First-principles data

## LaAg3Zn (space group Cm, no. 8)
BEEF-vdW results
formation energy per atom: -0.23 eV per atom

## NbWSSe3 (space group P3m1)
r²SCAN+D3(BJ) results
formation energy per atom: -0.86 eV per atom

## ordered Ba0.75Sr0.25 (space group Cmmm, no. 65)
DFT-PBEsol results
formation energy per atom: 0.00 eV per atom

## Rh4Ni (space group I4/m, no. 87)
DFT (r2SCAN) results
formation energy per atom: 0.04 eV per atom

## HfMoCN (space group P-6, no. 174)
DFT (r2SCAN) results
formation energy per atom: -0.61 eV per atom

## InAl3AsPSb2 (space group Cm, no. 8)
SCAN+rVV10 results
formation energy per atom: -0.30 eV per atom

## Ag2Pd2SnSb (space group P4mm, no. 99)
hybrid DFT (HSE06) results
formation energy per atom: -0.29 eV per atom

## SrCa2Sb2 (space group P-3m1)
DFT-PBEsol results
formation energy per atom: -1.04 eV per atom